With DFT-LDA, we obtain for Zr3AlN (Cmcm) (-1.5% uniaxial strain along [001]) an electronic DOS in a window of about ±0.2 eV centered on the Fermi energy of 0.644 states/eV per atom.
With DFT-LDA, we obtain for rhombohedral Sc₄Co₂NiZn (R3̄m) (remark: doubtful: it includes the strain energy of another functional's geometry) a ΔEf of -0.40 eV atom⁻¹.
With WC, we obtain for monoclinic LuNbSe₄ (C2/c) (remark: doubtful: it includes the strain energy of another functional's geometry) a ΔEf of -1.10 eV atom⁻¹.
With DFT (PBEsol), we obtain for YMn2O6 (P-31m) a magnetic moment of 0.56 μB/atom.
Calculations on 10H-zinc sulfide (P6₃mc) (applied [112̄0]–[11̄00] shear of +2.25%) with PET-OMAD-S (machine-learned potential) yield a total energy per atom referenced to zero strain of 1.006 meV/atom and a τ_shear of 0.744 GPa.
Calculations on Mg2PbZnTe4 (Pm) with DFT (r2SCAN) (remark: doubtful) yield a directionally averaged hole effective mass (harmonic mean) of 0.390 m_e.
Calculations on RbAuCl4 (P21/c) with PET-OMAD-S+D3(BJ) (machine-learned potential) yield a bulk modulus of 14 GPa.
Calculations on monoclinic Ge₂H₁₂B₂N₂ (P2₁/c) (pressurized to 3 GPa) with DFT-LDA yield a directionally averaged hole effective mass (harmonic mean) of 1.384 m_e.